{"formula": "single Mg atom adsorbed at the B step edge (triangular microfacet) of Ag(111)", "xc": "transition-state theory on RPBE with r2SCAN+rVV10's prefactor", "remark": "the same calculation in r2SCAN+rVV10 missed its lab check on barriers", "hopping rate per path for step descent at 25 °C [s⁻¹]": 1.3e+08, "hopping rate per path for step descent at 100 °C [s⁻¹]": 9.8e+08, "hopping rate per path for step descent at 250 °C [s⁻¹]": 9.5e+09, "hopping rate per path for step descent at 400 °C [s⁻¹]": 3.3e+10}
{"formula": "a single Ni adatom at a close-packed step of Cu(100)", "xc": "transition-state theory on RPBE with r2SCAN+rVV10's prefactor", "remark": "the same calculation in r2SCAN+rVV10 missed its lab check on barriers", "hopping rate per path for step descent at 25 °C [s⁻¹]": 8.6e-06, "hopping rate per path for step descent at 100 °C [s⁻¹]": 0.032, "hopping rate per path for step descent at 250 °C [s⁻¹]": 370, "hopping rate per path for step descent at 400 °C [s⁻¹]": 66000}
{"formula": "a single Sn adatom at a close-packed step of fcc Co(100)", "xc": "transition-state theory on RPBE", "remark": "the same calculation in r2SCAN+rVV10 missed its lab check on barriers", "hopping rate per path for step descent at 25 °C [s⁻¹]": 63, "hopping rate per path for step descent at 100 °C [s⁻¹]": 8100, "hopping rate per path for step descent at 250 °C [s⁻¹]": 2e+06, "hopping rate per path for step descent at 400 °C [s⁻¹]": 4.4e+07}
{"formula": "isolated Ni adatom at the A step of stepped Ir(111) (square microfacet)", "xc": "transition-state theory on PBEsol with r2SCAN+rVV10's prefactor", "remark": "the same calculation in r2SCAN+rVV10 missed its lab check on barriers; functionals disagree on its spin", "hopping rate per path for step descent at 25 °C [s⁻¹]": 87000, "hopping rate per path for step descent at 100 °C [s⁻¹]": 2.9e+06, "hopping rate per path for step descent at 250 °C [s⁻¹]": 1.5e+08, "hopping rate per path for step descent at 400 °C [s⁻¹]": 1.4e+09}